DFT results

We ran BEEF-vdW on Ca2Ti2SO5 in Fmm2, orthorhombic and found that its hole conductivity effective mass (directional harmonic mean) is 2.994 m₀.

When V_Si⁰ (next to 3 Rh, 1 Si and 5 Y) in Y2RhSi2 in C2/m, monoclinic (simulation box of 30 atoms) is calculated with HSE06 hybrid DFT, the D(E) averaged from about 0.4 eV below to about 0.4 eV above E_F is 0.437 states/eV per atom.

When Rb2In2As2O in C2/m is calculated with DFT (PBEsol), the m_e* is 0.13 m₀.

We ran v2-sregTM on TaMo3Se7Te in P3m1, trigonal and found that its D(E) averaged from about 0.4 eV below to about 0.4 eV above E_F is 0.241 states/eV per atom.

When TiCo in Immm, orthorhombic is calculated with DFT (PBEsol), the D(E) averaged from about 0.4 eV below to about 0.4 eV above E_F is 0.627 states/eV per atom.

We ran MS0 on ScInGaAl2N5 in C2221 (remark: doubtful: it includes the strain energy of another functional's geometry) and found that its formation energy from the elements is -1.0 eV atom⁻¹.

We ran WC on In4Al10GeSb13 in P1, triclinic and found that its calculated largest gap near E_F is 0.639 eV and its calculated energy gap between occupied and unoccupied states is 0.000 eV.

When MgIn2P2 in P6_3/mmc, hexagonal is calculated with HSE06 hybrid DFT, the D(E) averaged from about 0.4 eV below to about 0.4 eV above E_F is 0.028 states/eV per atom.

When the (10-10) surface of ScZrN2 in R-3m (9.2 Å film) is calculated with DFT (PBEsol), the surface energy γ is 3.2 J/m^2.

When a (001) film of NiPt (about 8 Å thick, with Ru for the outermost Ni) is calculated with DFT-LDA, the highest spin moment of any atom is 0.000 μB.

When the (100) CaFeO2Cl surface in C2/m, monoclinic (4.7-Å-thick slab) is calculated with HSE06 hybrid DFT (remark: not the ground state), the ionization potential is 6.2 eV.

We ran DFT (PBEsol) on Zn2Cd4S5Se in P1, triclinic and found that its m_e* is 0.12 m₀.